Calculated properties

r2SCAN meta-GGA predicts that TiHfSi2 (P2_1/m) has a mean distance from Hf to its 7 nearest neighbours of 2.706 Å.